First-principles data

* amorphous InGaZnO4 (a-InGaZnO4), O atom (neighbours Zn at 1.94 Å (which has 3 O), Zn at 1.98 Å (4 O), Zn at 2.01 Å (3 O), Zn at 2.04 Å (5 O); 2.34 Å from the defect) at an O vacancy (charge +1; the missing O was bonded to 1 In, 1 Ga and 2 Zn; nearest metals Zn at 1.6 Å, Ga at 1.9 Å, Zn at 2.3 Å, In at 3.0 Å and Ga at 3.2 Å): HSE06 on r2SCAN geometries (remark: a learned potential made the glass; the structure isn't a minimum in HSE06; this form is never the stable one in HSE06) spin-up minus spin-down s-electron count in the atomic PAW sphere 0.008 electrons, p spin population ρ_p inside the atom's PAW sphere 0.041 electrons